interstitial H near the SiO2/4H-SiC interfaces on both polar faces, 2.0 Å into the amorphous SiO2 from interface 2, the C face, (000-1), of 4H-SiC against SiO2, bonded to 1 O at charge +1, bonded to 1 C at charge -1 by HISS (remark: one site in one model; its depth differs with its charge; the same calculation in HSE06 missed its lab check) => trap energy ET − EV for the +1/-1 transition, with EV of 4H-SiC 1.68 eV